We ran r²SCAN+D3(BJ) on Cu6GaSb in Pmm2 and found that its near-Fermi-level density of states (DOS, window half-width ≈ 0.2 eV) is 0.259 states/eV per atom. When Cs3Rb2CuSbP in R3m is calculated with PET-OMat-S (machine-learned potential), the elastic modulus C44 is 6.59 GPa, the Poisson's ratio νH in the Hill approximation is 0.247, the longitudinal sound speed in the polycrystalline material is 2.527 km s⁻¹, the polycrystalline transverse sound velocity is 1.465 km s⁻¹ and the θD from elastic constants is 141.6 K. When C4H5NO4Se in P-1 is calculated with rVV10 (remark: doubtful), the effective mass of electrons is 1.86 m₀. We ran HSE06 on Mg2Zn3S5 in Imm2 (+1% uniaxial strain along [010], other dimensions held) and found that its calculated direct gap Eg,dir is 3.605 eV, its strain-induced change in total energy is 0.626 meV/atom and its σ_uniaxial (tensile > 0) is 1.133 GPa. We ran LDA on Ni2AuSn in F-43m and found that its near-Fermi-level density of states (DOS, window half-width ≈ 0.2 eV) is 0.605 states/eV per atom and its average Fermi velocity is 5.952 10⁵ m/s. When In4Cd3 in R-3m is calculated with PET-OMat-S (machine-learned potential) (remark: doubtful: it relaxed to a cell whose proportions differ from the given one's by over 8%; without LO-TO splitting), the highest optical phonon frequency at Γ is 102 1/cm. When La2PdPtGe2N2 in P-4m2 (uniaxially strained by +1.6% along [110], zero transverse strain) is calculated with PBEsol, the near-Fermi-level density of states (DOS, window half-width ≈ 0.2 eV) is 0.397 states/eV per atom, the strain-induced change in total energy is 2.393 meV/atom and the σ_uniaxial (tensile > 0) is 2.726 GPa. When BaPt2As in I-42d is calculated with r2SCAN, the a-axis lattice constant is 5.230 Å, the c is 16.17 Å, the crystal density is 9.047 g cm⁻³ and the nearest-neighbor distance averaged over all atoms is 2.679 Å.